Simulation summary

Crystal & Symmetry & Theory & Lowest optical phonon at the zone centre (negative if imaginary) [cm⁻¹] \\
\hline
NaCrSe$_{2}$ & R3m, rhombohedral & DFT (PBEsol) & 115.3 \\
Ta4NbC4 & I4/m & DFT (PBEsol) & 146.6 \\
In$_{2}$AlAs$_{3}$ & P$\bar{3}$m1, trigonal & MACE-MPA-0 (machine-learned potential) & 57.06 \\
ZrNbSb & Pnma, orthorhombic & DFT (PBEsol) & 59.64 \\
CdZn4Te5 & I-4 & bond-order (force field) & 76.29 \\
Ti$_{4}$VPd$_{3}$ & P4/mmm, tetragonal & PET-OMat-S (machine-learned potential) & 63.08 \\
RuSnSe & P2$_{1}$/c, monoclinic & PET-OMAD-S (machine-learned potential) & 70.30 \\
Rb$_{2}$GeBr$_{2}$I$_{2}$ & I4/mmm, tetragonal & PET-OMat-S+D3(BJ) (machine-learned potential) & -35.75 \\